First-principles data

formula  space group  method  result
GeS$_{3}$Te$_{4}$Y$_{8}$  #166  r2SCAN+rVV10  partial DOS of Y 4d states at E$_{F}$ per eV and Y atom 0.67; partial DOS of Ge 4s states at E$_{F}$ per eV and Ge atom 0.008; partial DOS of Ge 4p states at E$_{F}$ per eV and Ge atom 0.11; partial DOS of Te 5s states at E$_{F}$ per eV and Te atom 0.006; partial DOS of Te 5p states at E$_{F}$ per eV and Te atom 0.097; partial DOS of S 3p states at E$_{F}$ per eV and S atom 0.049
Ca2AuN  R3m  r2SCAN  electron eff. mass (ab plane) 0.14 mₑ; electron effective mass m$_{e}$* along the c direction 1.1 mₑ
Au$_{6}$Ba$_{12}$Sr  #204  r2SCAN  total magnetic moment per atom 0.04 μB/atom
Cu$_{2}$PtZn$_{3}$  #164  r2SCAN  absorption cross section per unit volume of a small sphere in water from 400 to 700 nm 31 μm²/μm³; absorption cross section per unit volume of a small sphere in water from 700 to 1350 nm 1.1 μm²/μm³
Ca2MgFeSi4O12  C2  r2SCAN+U  antiferromagnetic-to-paramagnetic transition temperature 1.5 K; mean-field transition temperature T$_{MF}$ 2.3 K; paramagnetic Curie temperature θ$_{p}$ -1.8 K; total magnon bandwidth W$_{mag}$ 0.33 meV; largest spin-wave velocity 0.20 km/s; slowest spin-wave velocity v$_{sw}$ 0.07 km/s
Al$_{12}$Mg$_{16}$Zn  #217  r2SCAN  average volume per atom 19.6 Å^3/atom
As2S3  Pnma  r2SCAN+rVV10  conduction-band effective mass 0.37 mₑ
Ca$_{12}$Cu$_{6}$In  #204  r2SCAN  compression modulus 28 GPa